Simulation summary

1. copper dialuminide (CuAl<sub>2</sub>) in I4/mcm, no. 140, pair of substitutional titanium (replacing aluminum) and interstitial carbon atoms, θ phase structure, 96-site supercell, 2.07 Å apart, sharing 3 host neighbours, C beside 4 Al: r2SCAN meta-GGA change in the relaxation volume on pairing -0.7 Å³, largest displacement of a host atom 0.50 Å, Bader charge of Ti 1.36 e, shortest Ti-Cu distance 2.69 Å, displacement of Ti off the lattice site 0.39 Å, Bader charge of C -2.65 e
2. pristine Co(0001), MoCl5 adsorbed on a full inhibitor layer of (dimethylamino)trimethylsilane (bound by SiMe3(NMe2) → SiC5H14N* + ½ H2; 2.0 per nm²), 1.47 nm² cell: transition-state theory on rev-vdW-DF2//r2SCAN+rVV10 (remark: not checked against measurements; the inhibitors move aside, over an unknown barrier; with estimated vibrations) Arrhenius activation energy of molecular desorption (400 °C) 3.85 eV, log10 of the rate constant of molecular desorption in s⁻¹ (250 °C) -19.2, log10 of the rate constant of molecular desorption in s⁻¹ (400 °C) -10.9, log10 of the rate constant of molecular desorption in s⁻¹ (550 °C) -5.7
3. wurtzite AlN with Ca on 25% of the cation sites and Si on 25% of the cation sites, stress-free, one quasi-random Al24Ca12Si12N48 cell: r2SCAN+rVV10 volume per cation site 23.04 Å³, c/a ratio 1.567, mean internal parameter u 0.3890
4. zincblende indium monophosphide, Ga<sub>P</sub> center, net spin 2 μB at charge 0 and 1 μB at charge -1: r2SCAN + one-dimensional multiphonon theory with HSE06 coupling (remark: the spin is unsure; from an extrapolated curve; other routes probably dominate; such values missed their lab check badly, and real capture can be far faster) direct multiphonon capture cross-section at 300 K (hole capture at charge -1) 2.5e-16 cm²
5. FeSi-type ruthenium monosilicide, C<sub>Si</sub> center: HSE06 hybrid DFT distance from the C atom to its nearest neighbour, Ru (charge 0) 2.10 Å, displacement of the C atom from the lattice site (charge 0) 0.26 Å
6. clean (110)-oriented AlAs surface, reaction AsH3(g) → AsH2* + H* (dissociative adsorption; AsH2 goes to the Al atom and H to the As atom) at two bonded surface atoms (bare Al and bare As), 1.36 nm² cell: transition-state theory on rev-vdW-DF2//r2SCAN+rVV10 (remark: r2SCAN+rVV10 missed its lab check on barriers; a higher saddle may lie on the way) log10 of the rate of crossing the barrier in s⁻¹ (from the gas at 1 Torr, per free site, 400 °C) 0.1, log10 of the rate of crossing the barrier in s⁻¹ (from the gas at 1 Torr, per free site, 550 °C) 0.7, log10 of the rate of crossing the barrier in s⁻¹ (from the gas at 1 Torr, per free site, 700 °C) 1.1, log10 of the rate constant of crossing the barrier in s⁻¹ (from the adsorbed state, 400 °C) 5.9, log10 of the rate constant of crossing the barrier in s⁻¹ (from the adsorbed state, 550 °C) 7.2, log10 of the rate constant of crossing the barrier in s⁻¹ (from the adsorbed state, 700 °C) 8.1
7. amorphous oxide of In and Ga in the atomic ratio 1:2, Ga atom (bonded to 4 O at 1.81 to 1.89 Å) (the 3rd highest in coupling of 3 such), defect-free, quenched sample 2: r2SCAN meta-GGA (remark: such values missed their lab check; a learned potential made the glass) quadrupole coupling C_Q of ⁷¹Ga -22.6 MHz, field-gradient asymmetry η 0.56
8. SiF<sub>4</sub> on the fully Si–CH<sub>3</sub> terminated Si(111) surface, coverage 0.87 per nm², intact: ωB97M-V//r2SCAN+rVV10 (remark: not checked against measurements) adsorption energy (negative if bound) -0.21 eV
9. surface reaction Ru(cyclo[CCHCHCHCH])_ads → Ru_ads + cyclo[CCHCHCHCH]_ads on Ru(10-11): r2SCAN+rVV10//rev-vdW-DF2 (remark: this method puts whole depositions too far uphill) reaction energy (each species adsorbed separately) -0.01 eV
10. [Pt(CH<sub>3</sub>N<sub>5</sub>)(OH)(H<sub>2</sub>O)<sub>2</sub>]⁺ dissolved in water, square planar, singlet, ligand bound by 1 ring N, protonated at ring N; ligand, in any protonation state: 5-aminotetrazolate: B3LYP-D4/C-PCM with no outer waters O-H bond length of the most positive H 0.975 Å, zero-point energy 343.1 kJ/mol, coordination number of Pt 4
11. reaction TiF4* + SiCl3* → TiF3* + SiCl3F* on Si-terminated C49-TiSi2(021) (axes a < c < b): optB88-vdW//rev-vdW-DF2 (remark: the same calculation in rev-vdW-DF2 missed its lab check; the saddle is only one stage's, and another may be higher; DFT didn't follow the whole path) activation barrier from the separately adsorbed reactants 0.67 eV
12. Si<sub>32</sub>C<sub>16</sub>O<sub>48</sub>H<sub>32</sub> supercell representing OSG (SiCOH) with one CH<sub>2</sub> bridge per three oxygen bridges, reaction Si-O + H2O → Si-OH + H-O of one molecule with one Si-O bond, at one 1.63 Å bond picked as typical, with the attacked Si bonded to 4 O, and the leaving O to 2 Si at an angle of 144° to the bond: rev-vdW-DF2 on r2SCAN+rVV10 geometries (remark: barely checked against measurements; the glass is a bond-switching model; probably about 0.2 eV too low, to judge by coupled cluster on molecules) transition-state energy (relative to the free gas and the empty glass) 1.41 eV, activation barrier (from the molecule's lowest state beside the bond) 1.80 eV
13. dinickel silicide (Ni<sub>2</sub>Si) in Pnma, no. 62, diffusion of interstitial C, at the highest saddle for diffusion within the (100) plane, C next to 4 Ni and 2 Si: r2SCAN meta-GGA (remark: rough, from a coarse k-mesh) relaxation volume 9.5 Å³
14. Si dangling bond backed by two O and one Si near the SiO<sub>2</sub>/Si(001) interface (model 2), 0.9 Å into the amorphous SiO2 from interface 1, Fermi level at the VBM of Si, against H2 molecules: HSE06 hybrid DFT (remark: one site in one model; a nearby site is lower; a lower state of another sort isn't counted; not checked against measurements) formation energy from the H-passivated site (charge 0) 1.46 eV, formation energy from the H-passivated site (charge -1) 2.78 eV
15. a-Ga<sub>2</sub>O<sub>3</sub>, Ga atom (bonded to 5 O at 1.85 to 2.23 Å), defect-free, quenched sample 3: r2SCAN with semicore states (remark: such values missed their lab check; a learned potential made the glass) quadrupole coupling C_Q of ⁷¹Ga -18.8 MHz
16. the gas-phase reaction AlMe3(OMe2) → AlMe3 + Me2O: PBE0-D3(BJ) (remark: this method missed its lab check) bond dissociation enthalpy at 298 K 78.1 kJ/mol, reaction entropy at 298 K and 1 bar 162 J/(mol K)
17. ordered Ge<sub>0.25</sub>Si<sub>0.75</sub> in P-4m2, no. 115, Re<sub>Ge</sub> center, an ordered alloy: r2SCAN with HSE06 band edges (remark: this method missed its lab check) highest stable charge 0.00 e, lowest stable charge -1 e
18. Si_Ta substitutional defect in amorphous TaN, mean over sites: RPBE on r2SCAN geometries (remark: not checked against measurements; a learned potential made the glass; some hops don't start from their lowest state; sites were chosen for an easy hop of the host's atom) binding energy to a neighbouring Ta vacancy (positive if they attract) 0.18 eV, barrier to hop into a neighbouring Ta vacancy 0.58 eV, activation energy of the vacancy hop relative to Ta's own (barrier difference less binding) -1.13 eV
19. (31-40)-plane 180° domain wall of wz-ZnO, an IDB* with a kink every 3½ cells, whose step moves those kinks, at -3% biaxial strain across the polar axis: GGA-PBEsol (remark: not checked against measurements) wall energy 215.4 mJ/m², barrier for the whole wall to move one step 94.4 mJ/m², change in polarization across the wall 197.4 μC/cm²
20. trisilicon tetranitride (Si<sub>3</sub>N<sub>4</sub>) in P6<sub>3</sub>/m, no. 176, β-Si3N4-type structure, in shear on (11-20) along [0001], other stresses relaxed: r2SCAN meta-GGA volume change (at 1.4% shear strain) 0.0 %, volume change (at 3.5% shear strain) 0.0 %, volume change (at 7% shear strain) -0.2 %, volume change (at 10.5% shear strain) -0.3 %, volume change (at 14% shear strain) -0.6 %, volume change (at 17.5% shear strain) -1.0 %
21. polar orthorhombic (Pca21) HfO2 with Y on 12.5% of the cation sites and compensating vacancies on 3.12% of the O sites, (111) film at 0% biaxial strain, one quasi-random Hf28Y4O62 cell, single domain, axis 1 the long one and 3 along the polarization as counted from fluorite: GGA-PBEsol (remark: not checked against measurements) piezoelectric constant e33 -0.53 C/m², piezoelectric constant e31 0.10 C/m², piezoelectric constant e32 -0.91 C/m², piezoelectric constant e15 0.28 C/m², piezoelectric constant e24 0.71 C/m²
22. cubic diamond (carbon), Cd<sub>C</sub> center, in its lowest form at each charge: DD-r2SCAN relaxation volume (charge -1, Fermi level at the valence band top) 15.5 Å³, relaxation volume (charge -1, Fermi level at the conduction band bottom) 14.7 Å³, slope of the formation energy with tensile biaxial strain in the (001) plane (charge -1, Fermi level at the valence band top) -813 meV/%, slope of the formation energy with tensile strain under uniaxial stress along [110] (charge -1, Fermi level at the valence band top, minimum over orientations) -446 meV/%, slope of the formation energy with tensile strain under uniaxial stress along [110] (charge -1, Fermi level at the valence band top, maximum over orientations) -359 meV/%
23. di-sec-butylamine adsorbed on hydroxylated α-Al2O3(0001), with 15.3 bridging OH per nm², coverage 0.73 per nm², intact: HSE06-D3//r2SCAN+rVV10 (remark: not checked against measurements) adsorption energy (negative if bound) -0.98 eV
24. zincblende gallium monoarsenide, Ag<sub>Ga</sub> center, charge -2: HSE06 (partly with r2SCAN force constants) + T-matrix (remark: not checked against measurements; the defect's scattering is probably a little low; a weak resonance can come from the cell's size) resonant phonon-scattering frequency 1.6 THz
25. single germanium atom substituted into the tantalum lattice 2.2 Å beneath the (110) face: rev-vdW-DF2 (remark: this method missed its lab check on pure metals) substitution energy (Ge taken from solid Ge, Ta returned to solid Ta) 0.02 eV, segregation energy (from the like site 4.6 Å deep, negative if this site is favored) 0.38 eV
26. amorphous Ta2O5 with 4.7 OH per nm², MoF6 adsorbed, 1.27 nm² cell: r2SCAN+rVV10 (remark: not checked against measurements; includes a surface proton's move; one patch of a glass that a learned potential made; the slab has a lower form) molecular adsorption energy (negative if bound) -1.63 eV
27. YPt2In in P63/mmc, r2SCAN structure: PBEsol + Boltzmann transport with a constant mean free path (remark: the same calculation in r2SCAN missed its lab check; the mean Hall coefficient's sign depends on the scattering that is assumed) ordinary weak-field Hall coefficient at 295 K (negative if electron-like) (field along a) -2.20 ×10⁻¹⁰ m³/C, ordinary weak-field Hall coefficient at 295 K (negative if electron-like) (field along c) -0.765 ×10⁻¹⁰ m³/C, ordinary weak-field Hall coefficient at 295 K (negative if electron-like) (averaged over directions) -1.72 ×10⁻¹⁰ m³/C
28. hydroxylated monoclinic HfO<sub>2</sub>(-111) slab carrying 2.3 bridging and 2.3 terminal OH groups per square nanometer, band of the skeletal bend at W bonded to five F and two O (mixed with the Hf-F stretch of F bonded to Hf and W; the highest in wavenumber of 3 such; one mode per cell) at the reacting site after the step O-H* + WF6 → O-WF5* + HF, 1.3 nm² cell: GGA-PBEsol (remark: such values missed their lab check in r2SCAN+rVV10; the product may have lower forms) harmonic wavenumber 486 cm-1
29. pristine Mo(110), reaction SiH2(NEt2)2 → C8H21N2Si* + H* (by C-H scission; SiH2(NEt2)2 = bis(diethylamino)silane), 1.12 nm² cell, gas at 10 Pa: transition-state theory on rev-vdW-DF2//r2SCAN+rVV10 (remark: this method missed its lab check on sticking probabilities; crowded by its periodic images; with estimated vibrations) log10 of the net rate per site in s⁻¹, ignoring competing reactions (150 °C) 4.3, log10 of the net rate per site in s⁻¹, ignoring competing reactions (250 °C) 4.2, log10 of the net rate per site in s⁻¹, ignoring competing reactions (350 °C) 4.2, log10 of the net rate per site in s⁻¹, ignoring competing reactions (450 °C) 4.2
30. methylated amorphous SiO2 (a model of SiOCH), with 2.8 Si-CH3 and 1.4 OH per nm², reaction [C5H9O2]* + Ru(tmm)(CO)3 → [C5H9O2]Ru(tmm)(CO)2* + CO (Ru(tmm)(CO)3 = tricarbonyl(trimethylenemethane)ruthenium) at a full inhibitor layer of pivalic acid (bound by tBuCOOH + OH* → C5H9O2* + H2O; 0.7 per nm²), 1.45 nm² cell: HSE06-D3(BJ)//r2SCAN+rVV10 (remark: not checked against measurements; one patch of a glass that a learned potential made; the slab may have a lower form) reaction energy (from the separated reactants to the adsorbed products) 1.36 eV, reaction energy (from the separated reactants to the separated products) 1.37 eV
31. gaseous CF3CO, name: trifluoroacetyl radical: ωB97X-D3(BJ) highest Hirshfeld spin population on one C atom 0.54, Hirshfeld spin population on the O atom 0.27
32. gas-phase dissociative electron attachment e⁻ + Ni(dmamp)2 → Ni(dmamp)⁻ + dmamp, dmamp: 1-dimethylamino-2-methyl-2-propoxo: B2GP-PLYP-D3(BJ)//ωB97X-D3(BJ) (remark: not checked against measurements; the double hybrid and the other functionals disagree; a ground state's spin is unsure; an electronic state is unsure) thermochemical threshold energy at 0 K 4.92 eV